Ti6HfSiC4 (P-6m2) by r2SCAN => ρ(300 K) 34.6 micro-ohm cm
YPt (Pm-3m) by PBEsol (remark: doubtful: two programs disagree under PBEsol) => ρ(300 K) 11.1 micro-ohm cm
Pt$_{2}$IrZn (Cmmm) by r2SCAN => ρ(300 K) 8.9 micro-ohm cm
Ta$_{4}$GeSi$_{7}$ (Pmm2), with the lattice vectors of W$_{4}$GeSi$_{7}$ by PBEsol => ρ(300 K) 8.6 micro-ohm cm
WNb$_{2}$Mo$_{5}$ (I4/mmm) by PBEsol => ρ(300 K) 4.6 micro-ohm cm
Mg$_{3}$Rh$_{2}$Ir (Cmmm) by r2SCAN => ρ(300 K) 5.7 micro-ohm cm
WTiGe$_{2}$ (P-6m2) by PBEsol => ρ(300 K) 16.2 micro-ohm cm
TaMo$_{3}$ (P2/m) by r2SCAN => ρ(300 K) 4.6 micro-ohm cm
SrLaAgCu (F-43m), with the lattice vectors of CaLaAgCu by PBEsol => ρ(300 K) 25.6 micro-ohm cm
EuGe2-type BaSi$_{2}$, under 4 GPa by PBEsol => ρ(300 K) 24.1 micro-ohm cm
Sr$_{3}$Al (P4/mmm) by PBEsol => ρ(300 K) 46.2 micro-ohm cm
Pt$_{2}$CdCu (P4/mmm) by PBEsol => ρ(300 K) 4.1 micro-ohm cm
BaPdAgZn (R3m) by r2SCAN => ρ(300 K) 16.5 micro-ohm cm
Mo2GeSi3 (Cm) by PBEsol => ρ(300 K) 17.1 micro-ohm cm
ZrRuCoGa (F-43m) by PBEsol (remark: doubtful) => ρ(300 K) 17.1 micro-ohm cm
TiIr$_{3}$O$_{8}$ (R-3) by r2SCAN => ρ(300 K) 47.6 micro-ohm cm